Calculated properties

| compound | space group | system | functional | remark | conduction-band effective mass [m_0] |
|---|---|---|---|---|---|
| Ga2AlIn3P6 | #157 | +1% (0001) biaxial strain | PBE+D4 | - | 0.14 |
| MgGe3Cd2O6 | P4mm | at 3 GPa | rev-vdW-DF2 | - | 1.50 |
| ordered GaP0.125As0.75Sb0.125 | #25 | -1% (001) biaxial strain | PBEsol | - | 0.03 |
| ordered HfSn0.5Si0.5O4 | #119 | -4.5% (110) biaxial strain | LAK | - | 0.59 |
| calcite-type GaBO3 | - | +3% (10-10) biaxial strain | r2SCAN | - | 0.53 |
| ordered In0.8Ga0.2P0.8As0.2 | #8 | (001) in-plane biaxial strain of +2%, no out-of-plane cell relaxation | PBEsol | doubtful: the gap is so narrow that the bands may be inverted | 0.02 |
| ZnTe2O5 | Pbcn | - | r2SCAN | - | 1.06 |
| TaPb2LaO6 | #12 | +1.2% (001) biaxial strain | r2SCAN | - | 0.37 |
| Zr2Se3S | - | sheet | PBE | - | 0.36 |
| ordered W0.5Mo0.5S0.75Te1.25 | #6 | -0.75% uniaxial deformation along [100] | LDA | doubtful | 0.68 |
| ordered AlP0.25As0.75 | #25 | - | PBE | - | 0.31 |
| CaCl2-type CaBr2 | - | - | PBE+D3(BJ) | - | 0.81 |